DFT results

crystal  space group  method  result  experiment
orthorhombic GeVF₄  Pmn2₁  r2SCAN + SOC  magnetic anisotropy energy density 0.014 MJ/m³; magnetic anisotropy energy (MAE) 0.0074 meV per magnetic atom  -
tetragonal Co₂ZnAl  P4/mmm  r2SCAN + SOC  magnetic anisotropy energy density 0.40 MJ/m³; magnetic anisotropy energy (MAE) 0.057 meV per magnetic atom  -
hexagonal La₄MnOSe₆  P6₃mc  r2SCAN + SOC  magnetic anisotropy energy density 0.017 MJ/m³; magnetic anisotropy energy (MAE) 0.031 meV per magnetic atom  -
hexagonal diiron phosphide  -  r2SCAN + SOC  magnetic anisotropy energy density 1.26 MJ/m³; magnetic anisotropy energy (MAE) 0.13 meV per magnetic atom; magnetic anisotropy field HK 2.8 T; magnetic hardness parameter κ 1.13; theoretical maximum energy product 247 kJ/m³  magnetic anisotropy constant = 2.3 MJ/m³ (hexagonal, 4.2 K)
KCrV2O7  P2/c  r2SCAN + SOC  magnetic anisotropy energy density 0.036 MJ/m³; magnetic anisotropy energy (MAE) 0.030 meV per magnetic atom  -
trigonal CaFeTeO₆  P3̄1c  r2SCAN + SOC  magnetic anisotropy energy density 1.43 MJ/m³; magnetic anisotropy energy (MAE) 1.0 meV per magnetic atom; magnetic anisotropy field HK 8.8 T; magnetic hardness parameter κ 3.28; theoretical maximum energy product 33 kJ/m³  -
tetragonal YCo₂Ge₂  I4/mmm  r2SCAN + SOC  magnetic anisotropy energy density 0.54 MJ/m³; magnetic anisotropy energy (MAE) 0.13 meV per magnetic atom  -
MnNi4Ga  C2/m  r2SCAN + SOC  magnetic anisotropy energy density 0.57 MJ/m³; magnetic anisotropy energy (MAE) 0.24 meV per magnetic atom  -
monoclinic Fe₂SnSb₂  C2/c  r2SCAN + SOC  magnetic anisotropy energy density 0.098 MJ/m³; magnetic anisotropy energy (MAE) 0.032 meV per magnetic atom  -
tetragonal MgCo₃In₂  P4/mmm  r2SCAN + SOC  magnetic anisotropy energy density 0.77 MJ/m³; magnetic anisotropy energy (MAE) 0.15 meV per magnetic atom  -
CsCr(CO3)2  R-3  r2SCAN + SOC  magnetic anisotropy energy density 0.0033 MJ/m³; magnetic anisotropy energy (MAE) 0.0029 meV per magnetic atom  -
hexagonal CoZn₃  P6₃/mmc  r2SCAN + SOC  magnetic anisotropy energy density -0.25 MJ/m³; magnetic anisotropy energy (MAE) -0.079 meV per magnetic atom  -
tetragonal FeRh₆Cu  P4/mmm  r2SCAN + SOC  magnetic anisotropy energy density -0.20 MJ/m³; magnetic anisotropy energy (MAE) -0.13 meV per magnetic atom  -
Hf6FeBi2  P-62m  r2SCAN + SOC  magnetic anisotropy energy density 0.0097 MJ/m³; magnetic anisotropy energy (MAE) 0.012 meV per magnetic atom  -
orthorhombic La₂MgCo₂  Immm  r2SCAN + SOC  magnetic anisotropy energy density 0.33 MJ/m³; magnetic anisotropy energy (MAE) 0.12 meV per magnetic atom  -
Cr2P  P-62m  r2SCAN + SOC  magnetic anisotropy energy density 0.52 MJ/m³; magnetic anisotropy energy (MAE) 0.064 meV per magnetic atom; magnetic anisotropy field HK 4.5 T; magnetic hardness parameter κ 2.77; theoretical maximum energy product 17 kJ/m³  -
tetragonal Mg₂Co₅PtB₂  P4/mbm  r2SCAN + SOC  magnetic anisotropy energy density 6.56 MJ/m³; magnetic anisotropy energy (MAE) 0.92 meV per magnetic atom; magnetic anisotropy field HK 37 T; magnetic hardness parameter κ 6.48; theoretical maximum energy product 39 kJ/m³  -
Zr2CoP  Amm2  r2SCAN + SOC  magnetic anisotropy energy density 0.44 MJ/m³; magnetic anisotropy energy (MAE) 0.19 meV per magnetic atom  -
tetragonal FeCo₂AlC  P4/mmm  r2SCAN + SOC  magnetic anisotropy energy density 0.33 MJ/m³; magnetic anisotropy energy (MAE) 0.036 meV per magnetic atom  -
tetragonal CoNiPd₆  P4/mmm  r2SCAN + SOC  magnetic anisotropy energy density 0.44 MJ/m³; magnetic anisotropy energy (MAE) 0.16 meV per magnetic atom; magnetic anisotropy field HK 2.1 T; magnetic hardness parameter κ 1.40; theoretical maximum energy product 56 kJ/m³  -
orthorhombic Na₃Gd(CO₃)₃  Ama2  r2SCAN + SOC  magnetic anisotropy energy density 0.055 MJ/m³; magnetic anisotropy energy (MAE) 0.066 meV per magnetic atom  -
florenskyite (TiFeP)  -  r2SCAN + SOC  magnetic anisotropy energy density 0.081 MJ/m³; magnetic anisotropy energy (MAE) 0.019 meV per magnetic atom  -
Zr5TaFe4  P4/mmm  r2SCAN + SOC  magnetic anisotropy energy density 0.84 MJ/m³; magnetic anisotropy energy (MAE) 0.22 meV per magnetic atom  -
Ta2FePt  P4/mmm  r2SCAN + SOC  magnetic anisotropy energy density -1.31 MJ/m³; magnetic anisotropy energy (MAE) -0.50 meV per magnetic atom  -